First-principles data

rhombohedral Bi₂S₂Se [R3̄m, rhombohedral] by rVV10 -> volume 28 Å³ per atom